According to r2SCAN+rVV10, the reaction Ga-O + HF → Ga-F + H-O of one molecule with one Ga-O bond in vitreous Ga2O3 (at one 1.79 Å bond picked for a low transition state, with the attacked Ga bonded to 4 O, and the leaving O to 2 Ga at an angle of 103° to the bond, in the product) (remark: a learned potential made the glass; other bonds change too; the molecule falls apart with next to no barrier; the attacked bond doesn't fully break) has a Ga···O separation of the attacked centre and the leaving atom of 1.92 Å, a Ga–F distance (attacked atom to the molecule's F) of 2.00 Å, an interatomic distance between the reacting molecule's F and the migrating H of 2.31 Å and a distance between the leaving O and the transferred H of 0.97 Å.